According to r²SCAN+U shifted to the HSE06 gap, Li2FeW2O8 (P-1) has a n(0) of 2.18, a high-frequency dielectric constant of 4.74, an index of refraction n for 589 nm light of 2.26, a birefringence Δn at long wavelengths of 0.101, a double refraction for 589 nm light of 0.114 and a photon energy at which the direct absorption coefficient reaches 1 μm⁻¹ of 2.85 eV.
According to r²SCAN+rVV10, C$_{26}$H$_{18}$N$_{4}$ (P-1) has a hydrostatic pressure coefficient of the energy gap of 28.9 meV/GPa, a theoretical dE_g/d ln V of -0.34 eV, a theoretical derivative of the smallest direct gap with respect to ln V of -0.42 eV and a bulk modulus B of 11.8 GPa.
According to r²SCAN, Mg$_{3}$MnN$_{3}$ (P6$_{3}$/mmc) has an effective mass of electrons of 2.20 mₑ.
According to r²SCAN, LaNiRuSi$_{2}$ (I-4m2) has an ε′(633 nm) of 3.5 and an imaginary part of the dielectric function at 633 nm of 16.